We ran r²SCAN on an H atom (neighbours In at 1.87 Å (which has 5 O), In at 1.91 Å (5 O); nearest O at 2.65 and 2.77 Å) at interstitial H (charge -1; as H on metal; nearest metals In at 1.9 Å, In at 1.9 Å, Zn at 3.5 Å, Zn at 3.5 Å and In at 3.6 Å) in In-Ga-Zn oxide (amorphous, 4:2:3 metal atomic ratio) (remark: such values missed their lab check, which had only other elements; a learned potential made the glass; usually not the lowest form at this charge; includes a lasting rearrangement of the glass) and found that its ²H QCC (C_Q) is 0.068 MHz and its electric-field-gradient (EFG) asymmetry η is 0.12.

We ran HSE06 on r²SCAN geometries on an H atom (of a hydroxyl; nearest O at 0.994 and 1.67 Å; its O has Zn at 1.94 Å (which has 4 O), Ga at 1.94 Å (5 O)) at interstitial H (charge -1; as a hydroxyl; nearest metals Zn at 2.4 Å, Ga at 2.5 Å, Ga at 2.7 Å, Zn at 2.9 Å and Zn at 2.9 Å) in amorphous InGaZnO₄ (remark: such values missed their lab check, which had only other elements; a learned potential made the glass; it may ionize in a larger cell; metals trap two of the electrons, and in HSE06 such forms are almost never as stable as charge +1) and found that its ²H QCC (C_Q) is 0.207 MHz and its electric-field-gradient (EFG) asymmetry η is 0.10.

When an H atom (of a hydroxyl; nearest O at 0.992 and 1.74 Å; its O has Ga at 2.06 Å (which has 5 O), Zn at 2.09 Å (5 O), Zn at 2.10 Å (4 O)) at interstitial H (charge -1; as a hydroxyl; nearest metals Zn at 2.5 Å, Ga at 2.5 Å, In at 2.8 Å, Zn at 2.8 Å and In at 3.0 Å) in In-Ga-Zn oxide (amorphous, 2:2:1 metal atomic ratio) is calculated with LAK on r²SCAN geometries (remark: such values missed their lab check, which had only other elements; a learned potential made the glass; metals trap two of the electrons, and in HSE06 such forms are almost never as stable as charge +1), the ²H QCC (C_Q) is 0.216 MHz and the electric-field-gradient (EFG) asymmetry η is 0.05.

We ran LAK on r²SCAN geometries on an H atom (of a hydroxyl; nearest O at 0.985 and 1.75 Å; its O has In at 2.15 Å (which has 6 O), In at 2.19 Å (5 O), Zn at 2.42 Å (5 O)) at interstitial H (charge +1; as a hydroxyl; nearest metals In at 2.4 Å, In at 2.6 Å, Ga at 2.6 Å, Ga at 2.6 Å and Zn at 2.7 Å) in In-Ga-Zn oxide (amorphous, 3:2:1 metal atomic ratio) (remark: such values missed their lab check, which had only other elements; a learned potential made the glass) and found that its ²H QCC (C_Q) is 0.231 MHz and its electric-field-gradient (EFG) asymmetry η is 0.07.

When an H atom (of a hydroxyl; nearest O at 0.977 and 1.73 Å; its O has Ga at 1.88 Å (which has 4 O), Ga at 2.08 Å (5 O)) at interstitial H (charge +1; as a hydroxyl; nearest metals Ga at 2.4 Å, Ga at 2.5 Å, Ga at 2.5 Å, Ga at 2.7 Å and Ga at 2.8 Å) in amorphous Ga2O3 is calculated with HSE06 on r²SCAN geometries (remark: such values missed their lab check, which had only other elements; a learned potential made the glass), the ²H QCC (C_Q) is 0.247 MHz and the electric-field-gradient (EFG) asymmetry η is 0.07.

We ran LAK on r²SCAN geometries on an H atom (of a hydroxyl; nearest O at 0.984 and 1.81 Å; its O has Zn at 2.20 Å (which has 6 O), In at 2.22 Å (5 O), Zn at 2.30 Å (4 O), In at 2.53 Å (5 O)) at interstitial H (charge -1; as a hydroxyl; nearest metals Zn at 2.2 Å, Zn at 2.7 Å, In at 2.7 Å, Zn at 2.7 Å and Zn at 2.8 Å) in In-Ga-Zn oxide (amorphous, 1:1:4 metal atomic ratio) (remark: such values missed their lab check, which had only other elements; a learned potential made the glass; it may ionize in a larger cell; metals trap two of the electrons, and in HSE06 such forms are almost never as stable as charge +1) and found that its ²H QCC (C_Q) is 0.240 MHz and its electric-field-gradient (EFG) asymmetry η is 0.03.

When an H atom (neighbours Ga at 1.70 Å (which has 4 O), Zn at 1.85 Å (4 O); nearest O at 2.45 and 2.52 Å) at an O vacancy holding one H (charge -1; as H on metal; the missing O was bonded to 3 Ga and 1 Zn; nearest metals Ga at 2.0 Å, Ga at 2.2 Å, Ga at 2.4 Å, Zn at 2.4 Å and Ga at 3.0 Å) in In-Ga-Zn oxide (amorphous, 1:3:2 metal atomic ratio) is calculated with HSE06 on r²SCAN geometries (remark: such values missed their lab check, which had only other elements; a learned potential made the glass; it may ionize in a larger cell; metals trap two of the electrons, and in HSE06 such forms are almost never as stable as charge +1; includes a lasting rearrangement of the glass), the ²H QCC (C_Q) is 0.041 MHz and the electric-field-gradient (EFG) asymmetry η is 0.80.

We ran LAK on r²SCAN geometries on an H atom (neighbours Zn at 1.67 Å (which has 3 O), Zn at 1.68 Å (3 O); nearest O at 2.89 and 2.90 Å) at an O vacancy holding one H (charge +1; as H on metal; the missing O was bonded to 4 Zn; nearest metals Zn at 1.7 Å, Zn at 2.1 Å, Zn at 2.8 Å, Zn at 3.2 Å and Zn at 3.6 Å) in amorphous oxide of Ga and Zn in the atomic ratio 1:5 (remark: such values missed their lab check, which had only other elements; a learned potential made the glass; includes a lasting rearrangement of the glass) and found that its ²H QCC (C_Q) is 0.066 MHz and its electric-field-gradient (EFG) asymmetry η is 0.40.

When an H atom (of a hydroxyl; nearest O at 0.987 and 1.69 Å; its O has In at 2.12 Å (which has 6 O), In at 2.27 Å (4 O), In at 2.48 Å (6 O)) at interstitial H (charge -1; as a hydroxyl; nearest metals In at 2.3 Å, Zn at 2.4 Å, In at 2.5 Å, Zn at 2.5 Å and In at 2.7 Å) in In-Ga-Zn oxide (amorphous, 4:1:1 metal atomic ratio) is calculated with LAK on r²SCAN geometries (remark: such values missed their lab check, which had only other elements; a learned potential made the glass; it may ionize in a larger cell; metals trap two of the electrons, and in HSE06 such forms are almost never as stable as charge +1), the ²H QCC (C_Q) is 0.218 MHz and the electric-field-gradient (EFG) asymmetry η is 0.09.

When an H atom (of a hydroxyl; nearest O at 0.979 and 1.97 Å; its O has Zn at 1.93 Å (which has 4 O), Zn at 2.07 Å (4 O), In at 2.43 Å (5 O)) at interstitial H (charge +1; as a hydroxyl; nearest metals Zn at 2.4 Å, Zn at 2.5 Å, In at 2.8 Å, Ga at 3.0 Å and In at 3.1 Å) in In-Ga-Zn oxide (amorphous, 2:1:2 metal atomic ratio) is calculated with HSE06 on r²SCAN geometries (remark: such values missed their lab check, which had only other elements; a learned potential made the glass), the ²H QCC (C_Q) is 0.257 MHz and the electric-field-gradient (EFG) asymmetry η is 0.07.

When an H atom (neighbours Ga at 1.67 Å (which has 3 O), In at 1.83 Å (5 O); nearest O at 2.29 and 2.63 Å) at an O vacancy holding one H (charge -1; as H on metal; the missing O was bonded to 1 In, 1 Ga and 2 Zn; nearest metals Zn at 1.9 Å, Ga at 1.9 Å, In at 2.2 Å, Zn at 2.3 Å and Zn at 3.4 Å) in In-Ga-Zn oxide (amorphous, 5:1:6 metal atomic ratio) is calculated with HSE06 on r²SCAN geometries (remark: such values missed their lab check, which had only other elements; a learned potential made the glass; it may ionize in a larger cell; metals trap two of the electrons, and in HSE06 such forms are almost never as stable as charge +1), the ²H QCC (C_Q) is 0.090 MHz and the electric-field-gradient (EFG) asymmetry η is 0.19.

When an H atom (of a hydroxyl; nearest O at 0.990 and 1.57 Å; its O has In at 2.08 Å (which has 5 O), In at 2.20 Å (6 O), In at 2.58 Å (7 O)) at interstitial H (charge -1; as a hydroxyl; nearest metals In at 2.6 Å, In at 2.7 Å, In at 2.7 Å, In at 2.8 Å and In at 2.9 Å) in In-Ga-Zn oxide (amorphous, 10:1:1 metal atomic ratio) is calculated with r²SCAN (remark: such values missed their lab check, which had only other elements; a learned potential made the glass; it may ionize in a larger cell; metals trap two of the electrons, and in HSE06 such forms are almost never as stable as charge +1), the ²H QCC (C_Q) is 0.207 MHz and the electric-field-gradient (EFG) asymmetry η is 0.01.

We ran LAK on r²SCAN geometries on an H atom (of a hydroxyl; nearest O at 1.007 and 1.59 Å; its O has Zn at 1.96 Å (which has 4 O), Zn at 2.06 Å (4 O), In at 2.27 Å (6 O)) at interstitial H (charge -1; as a hydroxyl; nearest metals In at 2.3 Å, Zn at 2.4 Å, Zn at 2.6 Å, In at 2.7 Å and Zn at 2.7 Å) in amorphous oxide of In and Zn in the atomic ratio 1:3 (remark: such values missed their lab check, which had only other elements; a learned potential made the glass; it may ionize in a larger cell; metals trap two of the electrons, and in HSE06 such forms are almost never as stable as charge +1) and found that its ²H QCC (C_Q) is 0.172 MHz and its electric-field-gradient (EFG) asymmetry η is 0.07.

We ran r²SCAN on an H atom (neighbours Ga at 1.59 Å (which has 3 O), In at 2.15 Å (5 O); nearest O at 2.57 and 2.73 Å) at an O vacancy holding one H (charge -1; as H on metal; the missing O was bonded to 2 In and 1 Ga; nearest metals Ga at 1.9 Å, In at 2.2 Å, In at 2.5 Å, In at 3.5 Å and In at 3.7 Å) in In-Ga-Zn oxide (amorphous, 3:1:1 metal atomic ratio) (remark: such values missed their lab check, which had only other elements; a learned potential made the glass; it may ionize in a larger cell; metals trap two of the electrons, and in HSE06 such forms are almost never as stable as charge +1) and found that its ²H QCC (C_Q) is 0.081 MHz and its electric-field-gradient (EFG) asymmetry η is 0.08.

When an H atom (neighbours Ga at 1.55 Å (which has 3 O); nearest O at 2.67 and 2.73 Å) at an O vacancy holding two H (charge 0; as two H on metals; the missing O was bonded to 1 Ga and 3 Zn; nearest metals Zn at 2.0 Å, Zn at 2.1 Å, Ga at 2.6 Å, Zn at 2.8 Å and Zn at 3.3 Å) in amorphous In-Ga-Zn oxide (In:Ga:Zn = 1:3:6) is calculated with HSE06 on r²SCAN geometries (remark: such values missed their lab check, which had only other elements; a learned potential made the glass), the ²H QCC (C_Q) is 0.076 MHz and the electric-field-gradient (EFG) asymmetry η is 0.02.

We ran r²SCAN on an H atom (of a hydroxyl; nearest O at 0.996 and 1.70 Å; its O has Zn at 1.95 Å (which has 4 O), Zn at 2.13 Å (4 O), In at 2.22 Å (6 O)) at interstitial H (charge -1; as a hydroxyl; nearest metals Zn at 2.3 Å, Zn at 2.4 Å, In at 2.5 Å, Ga at 2.6 Å and Ga at 2.8 Å) in In-Ga-Zn oxide (amorphous, 1:1:2 metal atomic ratio) (remark: such values missed their lab check, which had only other elements; a learned potential made the glass; it may ionize in a larger cell; metals trap two of the electrons, and in HSE06 such forms are almost never as stable as charge +1) and found that its ²H QCC (C_Q) is 0.199 MHz and its electric-field-gradient (EFG) asymmetry η is 0.06.

We ran r²SCAN on an H atom (of a hydroxyl; nearest O at 1.048 and 1.34 Å; its O has In at 2.17 Å (which has 6 O), In at 2.17 Å (5 O), In at 2.18 Å (5 O)) at interstitial H (charge -1; as a hydroxyl; nearest metals In at 2.7 Å, In at 2.8 Å, In at 2.8 Å, In at 2.8 Å and In at 2.9 Å) in amorphous oxide of In and Zn in the atomic ratio 5:1 (remark: such values missed their lab check, which had only other elements; a learned potential made the glass; metals trap two of the electrons, and in HSE06 such forms are almost never as stable as charge +1; includes a lasting rearrangement of the glass) and found that its ²H QCC (C_Q) is 0.112 MHz and its electric-field-gradient (EFG) asymmetry η is 0.01.

When an H atom (neighbours In at 1.88 Å (which has 5 O), In at 2.00 Å (5 O), In at 2.25 Å (5 O); nearest O at 2.64 and 2.73 Å) at an O vacancy holding two H (charge +2; as one H on metal and a hydroxyl; the missing O was bonded to 3 In; nearest metals In at 1.8 Å, In at 2.2 Å, In at 2.3 Å, In at 3.7 Å and In at 3.7 Å) in amorphous In-Ga oxide (In:Ga = 3:1) is calculated with r²SCAN (remark: such values missed their lab check, which had only other elements; a learned potential made the glass; the sign means little, as η is near 1), the ²H QCC (C_Q) is 0.042 MHz and the electric-field-gradient (EFG) asymmetry η is 0.88.